Computed values

r²SCAN ΔSCF on r²SCAN+rVV10 geometries run on am-InGaZnO₄ with a surface OH concentration of 6.9 per nm², surface O atom (bonded to Zn and Ga, and to Ta of the adsorbate; 0.5 Å below the adsorbate-free surface's top heavy atom) beside the adsorbed product of the step O-H* + O-Ta(NMe2)4* → (O)2Ta(NMe2)3* + HNMe2 (earlier: Ta(NMe2)5 binds at O-H and loses NMe2 as HNMe2), θ = 0.86 nm⁻² (remark: its lab check passed, but had no case like this; one small patch, and a learned potential made the glass; the surface is metastable, as it has a lower form; the product may have lower forms) finished: core-level O 1s binding energy (from the vacuum level of the adsorbate-free surface, calibrated to one measured line) = 535.66 eV, core-level O 1s binding-energy shift (relative to the substrate's own line) = 1.12 eV, initial-state part of the O 1s shift (relative to the substrate's own line) = 0.94 eV, final-state (screening) part of the O 1s shift (relative to the substrate's own line) = 0.18 eV
HSE06 at r²SCAN's lattice run on C-type Sc₂O₃, pair made of Al on the Sc site and H at an interstitial site, C1 geometry, q = +1 finished: bond length H-O (at the defect) = 0.986 Å, distance H···O (to the nearest acceptor that the defect's H faces) = 1.751 Å, mean distance from Al to 2 O neighbours (for the defect's Al) = 1.915 Å
harmonic transition-state theory on r²SCAN+rVV10//rev-vdW-DF2 run on dissociation of adsorbed Nb(CH₃)₃Cl₂ into adsorbed Nb(CH₂)(CH₃)₂Cl₂ and H on the I-covered, Si-terminated NbSi₂(101̄2) surface (5.2 I nm⁻²), in-plane cell area 1.53 nm² (remark: the same calculation in rev-vdW-DF2 missed its lab check on clean surfaces' barriers; may be too fast, as any rise to the separated fragments isn't counted) finished: log10 of the forward rate constant in s⁻¹ (200 °C) = -1.0, log10 of the forward rate constant in s⁻¹ (300 °C) = 1.1, log10 of the forward rate constant in s⁻¹ (400 °C) = 2.6, log10 of the reaction probability per collision from the gas (300 °C, if the layer doesn't block it) = -10.0
DFT-HSE06 run on rhombohedral LaAlO3 [R-3c], Mg on Al's site next to N on O's site, in its lowest form at each charge (remark: rough, as the host's stress is far from linear; not checked against measurements) finished: change in formation energy at a hydrostatic volume change of -1.5% (charge +4, Fermi level at the valence band top) = 403 meV, change in formation energy at a hydrostatic volume change of +1.5% (charge +4, Fermi level at the valence band top) = -410 meV, change in formation energy at +2% biaxial strain in the (001) plane (charge +4, Fermi level at the valence band top) = -404 meV, change in formation energy at -1% strain under uniaxial stress along [100] in the most favourable orientation (charge +4, Fermi level at the valence band top) = 235 meV, change in formation energy at +1% strain under uniaxial stress along [100] in the most favourable orientation (charge +4, Fermi level at the valence band top) = -20 meV